Calculated properties

Q: What does PBEsol + Landauer transport give for the Σ29 (520)[001] symmetric tilt grain boundary in fcc Al (remark: the same calculation in r2SCAN missed its lab check)?
A: The specific resistance is 0.332 fΩ m², the ⟨R⟩, average electron reflection probability is 33.4 % and the ballistic Landauer conductance per unit area is 1.006 ×10¹⁵ S/m².